Computed values

Q: What does DFT-PBEsol give for MoNiSi (F-43m, cubic)?
A: The atomic volume is 14.2 Å³ per atom.

Q: What does PET-OMat-S (machine-learned potential) give for Fe4Co5Pt (Cmmm)?
A: The atomic volume is 12.0 Å³ per atom.

Q: What does revPBE give for HfO6Pb2Sn (Fm-3m, cubic)?
A: The atomic volume is 14.6 Å³ per atom.

Q: What does r²SCAN+D3(BJ) give for ordered GaTe0.5Se0.5 (P3m1, trigonal)?
A: The atomic volume is 27.4 Å³ per atom.